Simulation summary

HSE06 predicts that Sr$_2$LuFeO$_6$ in Fm$\bar{3}$m, No. 225 ((001)-plane biaxial strain: +1%) (remark: not the ground state) has a computed bandgap energy of 1.58 eV.